Relaxed structures from a DFT study of the reaction NiCp(NO)* → Ni(cyclo[CCHCHCHCH])(NO)* + H* on Al/Ni-terminated NiAl(110) precovered with 4.3 C2H5 per nm²

They can include metastable forms and reference structures, such as a clean host or a free molecule. Learned potentials proposed many of the starting structures, and made any amorphous part.

A slab (Al32C8H20Ni32), relaxed in rev-vdW-DF2 with the first 32 atoms held:
92
Lattice="9.9787 0 0 -3.3262 9.408 0 0 0 25" pbc="T T F"
Ni 0 0 6
Al 2.495 0 6
Ni 4.989 0 6
Al 7.484 0 6
Al -0.832 2.352 6
Ni 1.663 2.352 6
Al 4.158 2.352 6
Ni 6.652 2.352 6
Ni -1.663 4.704 6
Al 0.832 4.704 6
Ni 3.326 4.704 6
Al 5.821 4.704 6
Al -2.495 7.056 6
Ni 0 7.056 6
Al 2.495 7.056 6
Ni 4.989 7.056 6
Al 0.832 1.176 8.037
Ni 3.326 1.176 8.037
Al 5.821 1.176 8.037
Ni 8.316 1.176 8.037
Ni 0 3.528 8.037
Al 2.495 3.528 8.037
Ni 4.989 3.528 8.037
Al 7.484 3.528 8.037
Al -0.832 5.88 8.037
Ni 1.663 5.88 8.037
Al 4.158 5.88 8.037
Ni 6.653 5.88 8.037
Ni -1.663 8.232 8.037
Al 0.832 8.232 8.037
Ni 3.326 8.232 8.037
Al 5.821 8.232 8.037
Al 4.156 2.327 10.012
Al 9.138 2.33 10.034
Ni 1.662 2.354 10.022
Al 0.86 4.713 10.045
Ni 3.325 4.678 10.011
Al 5.819 4.704 9.996
Ni 1.659 9.393 9.969
Al 7.5 0.029 10.084
Ni 6.665 2.383 10.055
Ni -1.643 4.703 10.114
Ni 0.02 7.004 10.135
Al 2.5 7.029 10.054
Al -2.465 7.067 10.086
Ni 5.025 7.113 10.074
Al -0.837 9.387 10.053
Ni 6.635 9.377 10.173
Ni 0.012 3.525 11.877
Ni 4.971 3.511 11.887
Ni 6.582 5.801 11.9
Ni 3.325 8.214 11.927
Al 5.778 1.144 12.047
Ni 3.348 1.188 11.961
Ni 8.332 1.262 12.045
Al 4.177 5.865 12.042
Ni -1.599 8.261 12.034
Al 0.892 1.2 12.121
Ni 1.717 5.783 12.092
Al 0.91 8.253 12.084
Al 2.534 3.515 12.168
Al 7.436 3.534 12.254
Al -0.824 5.877 12.258
Al 5.813 8.255 12.433
H -1.772 7.938 13.814
H 8.119 1.368 13.981
C 7.761 2.434 14.018
C 2.048 4.862 13.986
C -1.337 6.898 13.994
H 2.171 3.767 14.199
H 1.02 5.025 14.329
H 6.735 2.346 14.417
H -2.226 6.378 14.391
C 5.549 8.227 14.477
H 4.092 5.348 14.624
H 4.479 8.483 14.588
H -0.284 3.239 14.651
H 0.668 7.471 14.715
H 2.929 6.672 14.844
H 5.634 7.177 14.805
C 3.046 5.581 14.897
H -0.102 0.729 14.96
C 8.653 3.194 15.009
H 8.309 4.231 15.145
C -0.292 7.087 15.101
C 6.4 9.128 15.377
H -2.577 8.71 15.545
H -0.078 6.138 15.614
H 2.917 5.27 15.949
H -0.64 7.799 15.868
H 8.658 2.712 16.001
H 5.938 9.259 16.371
